{"compound": "Ni3Bi4 intermetallic", "space_group": "C2/m", "system": "+2% (001) biaxial strain", "method": "DFT (LDA)", "density of states N(E) averaged over approximately E_F ± 0.2 eV [states/eV per atom]": 0.540}
{"compound": "Ta6CN2", "space_group": "P312", "system": "(10-10) biaxial strain, ε_∥ = +1.6%, ε_⊥ = 0", "method": "BLYP", "density of states N(E) averaged over approximately E_F ± 0.2 eV [states/eV per atom]": 0.331, "total energy per atom referenced to zero strain [meV per atom]": 13.32, "⟨σ_∥⟩ (tension positive) [GPa]": 8.942}
{"compound": "lithium aluminum lead oxide LiAlPb2O6", "space_group": "P4/mmm", "method": "DFT-r2SCAN", "remark": "doubtful", "density of states N(E) averaged over approximately E_F ± 0.2 eV [states/eV per atom]": 0.144}
{"compound": "CuMo intermetallic", "space_group": "Cmmm", "system": "same cell size and shape as TiMo", "method": "DFT-PBE", "density of states N(E) averaged over approximately E_F ± 0.2 eV [states/eV per atom]": 1.111, "mean carrier speed at the Fermi energy [10⁵ m/s]": 4.019}
{"compound": "ordered NbAs0.5P0.5", "space_group": "Imm2", "method": "DFT-PBE", "remark": "doubtful", "density of states N(E) averaged over approximately E_F ± 0.2 eV [states/eV per atom]": 0.172, "mean carrier speed at the Fermi energy [10⁵ m/s]": 3.122}
{"compound": "ruthenium silicide RuSi2", "space_group": "Fm-3m", "system": "same cell size and shape as NiSi2", "method": "DFT (LDA)", "density of states N(E) averaged over approximately E_F ± 0.2 eV [states/eV per atom]": 0.599, "mean carrier speed at the Fermi energy [10⁵ m/s]": 6.563}
{"compound": "ordered MoZr0.5Ti0.5N2", "space_group": "Pmm2", "system": "same cell size and shape as Cr2ZrTiN4", "method": "DFT-PBEsol", "density of states N(E) averaged over approximately E_F ± 0.2 eV [states/eV per atom]": 0.549}
{"compound": "NiZr", "space_group": "Pm-3m", "method": "LAK", "density of states N(E) averaged over approximately E_F ± 0.2 eV [states/eV per atom]": 1.032, "mean carrier speed at the Fermi energy [10⁵ m/s]": 4.506}